At the r2SCAN+rVV10 level, rhombohedral K₄TeSe₂ in R3̄m, rhombohedral shows a volume of 36.2 Å³ per atom.
According to PBEsol, fully quasi-harmonic, rhombohedral Li₄Ni₃Zn₃ in R3m, rhombohedral has a mean linear thermal expansion at 300 K in the full quasi-harmonic approximation by PBEsol of 22.3 10⁻⁶/K.
At the r2SCAN level, tetragonal ScBeC in P4/nmm, tetragonal shows a density of 3.22 g/cm³, an energy above competing phases of 152 meV/atom, a cohesive energy of 5.54 eV/atom and a states at Fermi level of 0.30 per eV per atom.
At the HSE06 level, Ra2TiO4 in Cmcm shows a calculated least direct gap of 4.05 eV.